r2SCAN gives Cu2OSe (Cmcm) a stiffness coefficient c44 of 14.7 GPa, a stiffness coefficient c55 of 8.1 GPa and a stiffness coefficient c66 of 9.3 GPa. r2SCAN shifted to the HSE06 gap predicts that CsRb2KV2O7 (C2/m, No. 12) has a static refractive index n(0) of 1.76, an optical dielectric constant of 3.10, an index of refraction at 589 nm of 1.80, a long-wavelength birefringence of 0.098, a 589 nm birefringence of 0.103 and a reciprocal dispersive power of 30. r2SCAN gives Mg2Ni12Si7 (P-6, No. 174) a density of electronic states at ε_F of 0.46 per eV per atom. r2SCAN+rVV10 predicts that BaIn2ThTe4 (P2/m, No. 10) has a Th 5f orbital occupancy per atom of 0.6, a VBM-referenced center of mass of the occupied Th 5f partial DOS of -2.21 eV, a Te 5s orbital occupancy per atom of 1.7, a VBM-referenced center of mass of the occupied Te 5s partial DOS of -11.28 eV, a Te 5p orbital occupancy per atom of 4.6 and a VBM-referenced center of mass of the occupied Te 5p partial DOS of -2.87 eV. r2SCAN predicts that La2CuGa (Pmmn) has a resistivity–mean free path product along the worst axis of 32.9 ×10⁻¹⁶ Ω m². r2SCAN predicts that La2MgAg4Sn3 (P-4m2, No. 115) has a size of the Mg NMR quadrupolar coupling C_Q of 2.35 MHz and a max. NQR freq. (Mg) of 0.704 MHz. r2SCAN+U predicts that Mg14CoCrO16 (P4/mmm) has a cell volume per atom of 9.4 Å3/atom. r2SCAN predicts that Sc3Rh4 (R-3) has an interband ε_2 at 3 eV of 14 and an interband ε_2 at 5 eV of 14.